First-principles data

Crystal; Symmetry; Case; Functional; Remark; Result
free-standing (112) slab of tetragonal (P42/nmc) HfO2 with 8 cation layers; -; indexed in a 3.6 × 3.6 × 5.2 Å basis, double-sided replacement of oxygen with NH, 3 per side per 36 Å² cell; r2SCAN+rVV10; not checked against measurements; "average cation Bader charge in cation layer 1 from the surface (averaged over both surfaces) 2.53 e; average cation Bader charge in cation layer 2 from the surface (averaged over both surfaces) 2.59 e; average cation Bader charge in cation layer 3 from the surface (averaged over both surfaces) 2.65 e; average cation Bader charge in cation layer 4 from the surface (averaged over both surfaces) 2.67 e"
indium gallium zinc oxide InGaZnO4; P2/m; oxygen interstitial next to antisite gallium on the zinc sublattice (O_i–Ga_Zn), Ga and Zn ordered in rows, charge 0, spin 1/2, about C1 symmetry, nucleus: Zn with 6 O at 2.00 to 2.29 Å, 2.29 Å from the atom with the most spin; r2SCAN on HSE06 geometries; "this charge is never the stable one; the isotropic part lacks core polarization"; "⁶⁷Zn Fermi contact parameter a -11.2 MHz; b(⁶⁷Zn) (hyperfine convention A∥ = a + 2b) 2.75 MHz"